Simulation summary

1. AgCrF6 in P-1: r2SCAN+U bulk modulus B 31 GPa
2. CuCr2Te4 in Fd-3m: r2SCAN, from the optical spectrum plasma frequency of the Drude term 2.57 eV
3. LiIn2PS2 in I-4m2: r2SCAN+rVV10 density ρ 3.92 g cm⁻³, decomposition energy (negative if stable) 13 meV per atom, E_coh 3.62 eV/atom
4. MgGa2SnN4 in I-42m: PBEsol, with HSE06's band energies acoustic scattering fraction of the p-type resistivity ρ_ac/ρ (nearest 5%) 35 %, hole momentum relaxation time 41 fs, μ_h along c (tetragonal, trigonal or hexagonal) 57 cm²/(V s), hole mobility μ_h along the most favorable axis, calculated with full matrix elements 57 cm²/(V s), magnitude of the Seebeck coefficient at a hole concentration of 10¹⁸ cm⁻³ in that model 580 uV/K, HSE06 valence-band density-of-states mass 2.30 m_e
5. NaSc2S3 in P-3m1: r2SCAN, for the best-conducting or the mean polarisation photon energy at which the interband ε_2 reaches 1 for the best-conducting or the mean polarization 1.03 eV, lowest plasmon energy (best-conducting or mean polarization) 1.69 eV
6. RuIr2 in Immm: r2SCAN, at 300 K with vibrations r2SCAN volume at 300 K including vibrational effects 14.05 A^3/atom
7. wolframite-type ScNbO4 in P2/c: Boltzmann equation in r2SCAN off-diagonal share of the lattice thermal conductivity at 300 K from r2SCAN Boltzmann transport 6.06 %, lattice thermal conductivity anisotropy κ_max/κ_min at 300 K (r2SCAN) 1.83, lowest directional κ_L at 300 K (r2SCAN) 5.69 W/m-K, mean relative phonon linewidth at 300 K (r2SCAN) 1.9 %, average κ_L at 300 K (BTE, r2SCAN) 8.31 W/m-K
8. Sn5SbTe4 in I4/mmm: G0W0 from r2SCAN hot-electron lifetime at 2 eV (G0W0) 15.0 fs, inelastic mean free path (IMFP) of 2 eV electrons from G₀W₀ 18.9 nm, inelastic mean free path (IMFP) of 5 eV electrons from G₀W₀ 2.3 nm, quasihole lifetime at 2 eV from one-shot GW 11.4 fs, G0W0 hole inelastic mean free path at 2 eV 8.1 nm
9. MgNiAl3(30-2) surface in P21/m, ISPIN = 1: r²SCAN E_surf 1.27 J m-2
10. Ni3PtSi4(012) surface in P21/m, ISPIN = 1: r²SCAN E_surf 1.56 J m-2
11. hexagonal Mn3Sn(10-10) surface: r²SCAN E_surf 1.04 J m-2
12. AgZnGaS3(20-1) surface in Cm: r²SCAN E_surf 0.51 J m-2